First-principles data

We ran r2SCAN on the (010) surface of wolframite InTaO4 (space group P2/c) and found that its surface energy γ is 0.97 J m-2.
We ran r2SCAN on the (31-1) surface of Mg3Au6Cd (space group P21/m) and found that its surface energy γ is 0.90 J m-2.
We ran r2SCAN+rVV10 on the (110) surface of Ag2MgGeTe4 (space group I-4) and found that its surface energy γ is 0.51 J m-2.
We ran r2SCAN on orthorhombic Ga3IrSr (100) (space group Cmcm) and found that its surface energy γ is 0.87 J m-2.
When the (101) surface of TlTeF5 (space group Pnma) is calculated with r2SCAN+rVV10, the surface energy γ is 0.23 J m-2.
We ran r2SCAN on monoclinic InLu15O16Se8 (40-3) (space group Cm) and found that its surface energy γ is 0.74 J m-2.
We ran r2SCAN+rVV10 on monoclinic Bi8Ga15CrP8 (22-1) (space group C2) and found that its surface energy γ is 0.71 J m-2.
We ran r2SCAN+U on tetragonal Ni3Zn4Mg24PbO32 (101) (space group I4/mmm) and found that its surface energy γ is 1.25 J m-2.